Q: What does SCAN give for VMnFeSn (F-43m) (constrained to the TaMnFeSn lattice) (remark: doubtful)?
A: The electronic density of states near the Fermi level (within about 0.2 eV) is 0.870 states/eV per atom, the average band velocity magnitude at E_F is 2.270 10⁵ m/s, the spin polarization around the Fermi energy is -56.02 % and the maximum local spin moment is 3.159 μ_B.

Q: What does PET-MAD-S 1.6 (machine-learned potential) give for BaCu2GeS3Se (P1)?
A: The minimum optical phonon frequency ω_min at the Γ point (imaginary modes negative) is 21.55 cm⁻¹.

Task: estimate the PET-MAD-S 1.6 (machine-learned potential) result for AuAlTe2 (I-42d) (remark: without LO-TO splitting).
Answer: highest optical phonon frequency at Γ 308 cm⁻¹

Task: estimate the SevenNet-l3i5 (machine-learned potential) result for Cd3S2Se (Cmc21) (remark: without LO-TO splitting).
Answer: highest optical phonon frequency at Γ 262 cm⁻¹

Q: What does MACE-MPA-0 (machine-learned potential) give for Pb4CdS3Se2 (I4mm) (+0.75% biaxial strain in the (110) plane) (remark: without LO-TO splitting)?
A: The highest optical phonon frequency at Γ is 222 cm⁻¹.

Task: estimate the DFT (PBEsol) result for ScRhAu2 (P4/mmm).
Answer: volume 16.2 A^3/atom

Q: What does WC give for TiSiO4 (C2221) (remark: doubtful)?
A: The direction-averaged hole mass m_h (harmonic mean) is 1.619 mₑ.

Task: estimate the hybrid DFT (HSE06) result for Au2NiIn (I-4m2) (constrained to the Au2AgIn lattice).
Answer: computed band gap 0.00 eV